DFT results

cubic PdSnS (100) surface (P2$_1$3) by r²SCAN -> surface energy per unit area 0.71 J/m2
monoclinic Mg$_2$Si$_2$Sb$_3$P (10$\bar{1}$) surface (C2) by r²SCAN (remark: may be polar) -> surface energy per unit area 0.67 J/m2
tetragonal HfZn$_2$Ga (112) surface (P4/mmm) by r2SCAN+rVV10 -> surface energy per unit area 2.05 J/m2
tetragonal MnAu$_8$ (301) surface (I4/mmm) by r2SCAN+rVV10 -> surface energy per unit area 1.22 J/m2